{"formula": "Zn2TaN3", "sg": "No. 36", "xc": "r2SCAN+rVV10", "net spin moment [μB per atom]": 0.00}
{"formula": "ZrTeS", "sg": "No. 156", "xc": "r2SCAN+rVV10", "net spin moment [μB per atom]": 0.00}
{"formula": "pyrochlore yttrium dititanate", "xc": "DFT-r2SCAN", "net spin moment [μB per atom]": 0.00}
{"formula": "ThRhC2", "sg": "Amm2", "xc": "DFT-r2SCAN", "net spin moment [μB per atom]": 0.00}
{"formula": "CaNiZn", "sg": "No. 189", "xc": "DFT-r2SCAN", "net spin moment [μB per atom]": 0.00}
{"formula": "C14Cl2F8", "sg": "No. 14", "xc": "r2SCAN+D4", "net spin moment [μB per atom]": 0.00}
{"formula": "lithium metagallate (LiGaO2)", "sg": "No. 33", "xc": "DFT-r2SCAN", "net spin moment [μB per atom]": 0.00}
{"formula": "Cd2TiO4", "sg": "No. 95", "xc": "DFT-HSE06", "net spin moment [μB per atom]": 0.00}
{"formula": "BaAuSi", "sg": "No. 198", "xc": "DFT-r2SCAN", "net spin moment [μB per atom]": 0.00}
{"formula": "Ca2Pt6As3", "sg": "No. 189", "xc": "DFT-r2SCAN", "net spin moment [μB per atom]": 0.00}
{"formula": "LaV3O9", "sg": "P21/m", "xc": "DFT-HSE06", "net spin moment [μB per atom]": 0.00}
{"formula": "TaMn2B4", "sg": "No. 71", "xc": "DFT-r2SCAN", "net spin moment [μB per atom]": 0.67}